Q: What does transition-state theory on RPBE//r2SCAN+rVV10 give for the reaction PH* → P* + H* (decomposition of an adsorbed fragment; the group's H moves to a surface Si atom that is two bonds from its site) bridging the two atoms of one dimer (Si and Si) on Si(001) 2×1 surface without co-adsorbates (2.36 nm² surface cell) (remark: r2SCAN+rVV10 missed its lab check on barriers; the path was followed in a higher electronic state)?
A: The common logarithm of the reaction rate constant over the barrier (s⁻¹) at T = 400 °C is 6.7, the common logarithm of the reaction rate constant over the barrier (s⁻¹) at T = 600 °C is 8.1, the common logarithm of the reaction rate constant over the barrier (s⁻¹) at T = 800 °C is 9.0 and the common logarithm of the reaction rate constant over the barrier (s⁻¹) at T = 1000 °C is 9.6.

Q: What does transition-state theory on r2SCAN+rVV10 give for the etch step (*O)3SiF + H2O(g) + H2O(g) → (*O)2SiF(OH) + *OH + H2O(g) (H2O breaking the Si-O back bond, with a second H2O as the proton's relay) on SiO2 (amorphous, OH surface density 4.1/nm²) (Si center, neighbors before reaction F (1.58 Å), O (1.60 Å), O (1.61 Å) and O (1.63 Å), scission of the 1.61 Å bond, 1.45 nm² cell) (remark: this method missed its lab check on barriers; a higher saddle may lie on the way; one patch of a glass that a learned potential made; one site of one small amorphous model; other bonds change too; the reference surface relaxed to a lower form; the surface is metastable, as it has a lower form)?
A: The log10(k/s⁻¹) for barrier crossing from the adsorbed state at 25 °C is -3.6, the log10(k/s⁻¹) for barrier crossing from the adsorbed state at 250 °C is 2.0 and the log10(k/s⁻¹) for barrier crossing from the adsorbed state at 600 °C is 4.8.

Task: estimate the transition-state theory on ωB97M-V//r2SCAN+rVV10 result for the reaction N-HfCl3* + NH3 + NH3 → N-HfCl2(NH2)* + NH3·HCl (co-reactant's ligand exchange; following N-H* + HfCl4 → N-HfCl3* + HCl; the grafted Hf is bonded to one N and three NH2 of the surface) on β-Si3N4(0001) with 6.0 NH2 and 6.0 NH per nm² (1.50 nm² cell) (remark: r2SCAN+rVV10 missed its lab check on barriers; the products lie above the transition state).
Answer: log10(k/s⁻¹) from the adsorbed state at 100 °C 1.5, log10(k/s⁻¹) from the adsorbed state at 200 °C 3.4, log10(k/s⁻¹) from the adsorbed state at 300 °C 4.6 and log10(k/s⁻¹) from the adsorbed state at 400 °C 5.4

Task: estimate the transition-state theory on r2SCAN+rVV10 result for the reaction SiH3* → SiH* + H2(g) (elimination from an adsorbed fragment; the group's H leaves with one of its own H atoms) at two bonded surface atoms (Ge-SiH3 and Ge-H) on Si(110) surface with all other surface sites capped by H (1.25 nm² surface cell) (remark: not checked against measurements).
Answer: common logarithm of the reaction rate constant over the barrier (s⁻¹) at T = 400 °C -2.0, common logarithm of the reaction rate constant over the barrier (s⁻¹) at T = 600 °C 1.6, common logarithm of the reaction rate constant over the barrier (s⁻¹) at T = 800 °C 3.8 and common logarithm of the reaction rate constant over the barrier (s⁻¹) at T = 1000 °C 5.4

Task: estimate the transition-state theory on ωB97M-V//r2SCAN+rVV10 with a CCSD(T) cluster correction result for the reaction PH2* → PH* + H* (decomposition of an adsorbed fragment; the group's H moves to a surface Si atom that is two bonds from its site) at two neighbouring atoms of a step's edge (Si-PH2 and bare Si) on otherwise H-terminated 4H-SiC(000-1) with bilayer steps (2.62 nm² surface cell) (remark: r2SCAN+rVV10 missed its lab check on barriers).
Answer: common logarithm of the reaction rate constant over the barrier (s⁻¹) at T = 1100 °C 11.1, common logarithm of the reaction rate constant over the barrier (s⁻¹) at T = 1350 °C 11.4 and common logarithm of the reaction rate constant over the barrier (s⁻¹) at T = 1600 °C 11.6

Task: estimate the transition-state theory on ωB97M-V//r2SCAN+rVV10 result for the reaction O-Hf(NMe2)3* + H2O → O-Hf(NMe2)2(OH)* + HNMe2 (co-reactant's ligand exchange; following O-H* + Hf(NMe2)4 → O-Hf(NMe2)3* + HNMe2; the grafted Hf is bonded to one O and one OH of the surface) on amorphous HfO2 with 6.7×10¹⁴ OH/cm² (1.19 nm² surface cell) (remark: r2SCAN+rVV10 missed its lab check on barriers; a barrierless path may exist; one patch of a glass that a learned potential made; the barrier may be largely the molecule's release from another site).
Answer: log10(k/s⁻¹) from the adsorbed state at 100 °C 8.5, log10(k/s⁻¹) from the adsorbed state at 200 °C 9.4, log10(k/s⁻¹) from the adsorbed state at 300 °C 10.0 and log10(k/s⁻¹) from the adsorbed state at 400 °C 10.4

Q: What does transition-state theory on ωB97M-V//r2SCAN+rVV10 give for the reaction O-H* + ZrCl4 → O-ZrCl3* + HCl (first ligand exchange) on Ge(100)-(2×1) with each dimer carrying OH on one atom and H on the other, OH always on the same side of the row (1.28 nm² surface cell) (remark: r2SCAN+rVV10 missed its lab check on barriers)?
A: The log10(k/s⁻¹) from the adsorbed state at 100 °C is 1.5, the log10(k/s⁻¹) from the adsorbed state at 200 °C is 3.9, the log10(k/s⁻¹) from the adsorbed state at 300 °C is 5.5 and the log10(k/s⁻¹) from the adsorbed state at 400 °C is 6.6.

Q: What does transition-state theory on HSE06-D3(BJ)//r2SCAN+rVV10 give for the reaction Cl* + H* → HCl(g) (recombinative desorption) at the two atoms of one dimer (Si-Cl and Si-H) on otherwise H-covered Si(001)-2×1, with one Sb atom just under the site (2.36 nm² cell) (remark: r2SCAN+rVV10 missed its lab check on barriers)?
A: The common logarithm of the reaction rate constant over the barrier (s⁻¹) at T = 400 °C is -0.8, the common logarithm of the reaction rate constant over the barrier (s⁻¹) at T = 600 °C is 2.5, the common logarithm of the reaction rate constant over the barrier (s⁻¹) at T = 800 °C is 4.6 and the common logarithm of the reaction rate constant over the barrier (s⁻¹) at T = 1000 °C is 6.1.

Q: What does transition-state theory on HSE06-D3(BJ)//r2SCAN+rVV10 give for the reaction HfCl4 → HfCl3* + Cl* (dissociative adsorption) on clean α-Al2O3(0001) surface (1.37 nm² surface cell) (remark: r2SCAN+rVV10 missed its lab check on barriers)?
A: The log10(k/s⁻¹) from the adsorbed state at 100 °C is 8.5, the log10(k/s⁻¹) from the adsorbed state at 200 °C is 9.4, the log10(k/s⁻¹) from the adsorbed state at 300 °C is 10.0 and the log10(k/s⁻¹) from the adsorbed state at 400 °C is 10.5.

Q: What does transition-state theory on HSE06-D3(BJ)//r2SCAN+rVV10 give for the ligand transfer F* + Hhfac → hfac* + HF, which hands hfac to a top Hf atom (originally bonded to 6 F) on amorphous-state HfOF2 (1.39 nm² surface cell) (remark: r2SCAN+rVV10 missed its lab check on barriers; a higher saddle may lie on the way; one site of one small amorphous model; the barrier may be largely the molecule's release from another site; the products lie above the transition state)?
A: The log10(k/s⁻¹) from the adsorbed state at 150 °C is -4.1, the log10(k/s⁻¹) from the adsorbed state at 250 °C is -1.0 and the log10(k/s⁻¹) from the adsorbed state at 350 °C is 1.2.

Task: estimate the transition-state theory on r2SCAN+rVV10 result for the reaction WF6 → WF5* + F* (dissociative adsorption) on O-precovered Mo(110) (0.5 ML, 3-fold hollows, 2×1 overlayer) (1.12 nm² surface cell) (remark: this method missed its lab check on barriers; a structure isn't fully relaxed).
Answer: log10(k/s⁻¹) from the adsorbed state at 100 °C 11.2, log10(k/s⁻¹) from the adsorbed state at 200 °C 11.5, log10(k/s⁻¹) from the adsorbed state at 300 °C 11.7 and log10(k/s⁻¹) from the adsorbed state at 400 °C 11.8

Q: What does transition-state theory on r2SCAN+rVV10 give for the reaction H* + H* → H2(g) (recombinative desorption) at two bonded surface atoms (Ga-H and N-H) on otherwise bare GaN(10-10) surface under +3.0% biaxial strain (1.40 nm² surface cell) (remark: this method missed its lab check on barriers)?
A: The common logarithm of the reaction rate constant over the barrier (s⁻¹) at T = 700 °C is 1.6, the common logarithm of the reaction rate constant over the barrier (s⁻¹) at T = 900 °C is 3.7 and the common logarithm of the reaction rate constant over the barrier (s⁻¹) at T = 1100 °C is 5.1.